With r²SCAN, we obtain for Nb2WCr (P4/mmm) an average QTAIM atomic volume of Nb of 15.2 Å3, an average QTAIM atomic volume of W of 19.2 Å3 and an average QTAIM atomic volume of Cr of 14.2 Å3.
With r2SCAN+rVV10, we obtain for NaCa3Sb2H (Immm) an average QTAIM atomic volume of Na of 9.1 Å3, an average QTAIM atomic volume of Ca of 15.5 Å3, an average QTAIM atomic volume of Sb of 53.7 Å3 and an average QTAIM atomic volume of H of 13.5 Å3.
With r2SCAN+rVV10, we obtain for K2ThI2Br4 (I4/mmm) an average QTAIM atomic volume of K of 26.6 Å3, an average QTAIM atomic volume of Th of 21.2 Å3, an average QTAIM atomic volume of I of 53.6 Å3 and an average QTAIM atomic volume of Br of 42.8 Å3.
With r²SCAN, we obtain for BaCuScS3 (Cmcm) an average QTAIM atomic volume of Ba of 25.2 Å3, an average QTAIM atomic volume of Cu of 12.6 Å3, an average QTAIM atomic volume of Sc of 10.2 Å3 and an average QTAIM atomic volume of S of 26.8 Å3.
Calculations on Ti4Nb2Ge3C3 (C2/c) with r²SCAN yield an average QTAIM atomic volume of Ti of 9.2 Å3, an average QTAIM atomic volume of Nb of 13.3 Å3, an average QTAIM atomic volume of Ge of 20.8 Å3 and an average QTAIM atomic volume of C of 12.4 Å3.
With r²SCAN, we obtain for Ca3AgAu3 (Imm2) an average QTAIM atomic volume of Ca of 14.6 Å3, an average QTAIM atomic volume of Ag of 27.4 Å3 and an average QTAIM atomic volume of Au of 33.7 Å3.
Calculations on Na3MoO3F3 (R3) with r²SCAN yield an average QTAIM atomic volume of Na of 8.3 Å3, an average QTAIM atomic volume of Mo of 9.0 Å3, an average QTAIM atomic volume of O of 17.0 Å3 and an average QTAIM atomic volume of F of 15.4 Å3.
Calculations on Ba3Ag4Al4 (Cmcm) with r²SCAN yield an average QTAIM atomic volume of Ba of 30.4 Å3, an average QTAIM atomic volume of Ag of 32.8 Å3 and an average QTAIM atomic volume of Al of 17.2 Å3.